DFT results

| compound | space group | method | remark | energy relative to the Immm structure [meV/atom] |
|---|---|---|---|---|
| wurtzite indium monobismuthide | - | LDA | doubtful: it includes the strain energy of another functional's geometry | 46.18 |
| cubic Ag₈S | F4̄3m | rSCAN | doubtful: it includes the strain energy of another functional's geometry | 107.1 |
| tetragonal ZrCe₂O₆ | I4/mmm | PBE | - | 6.66 |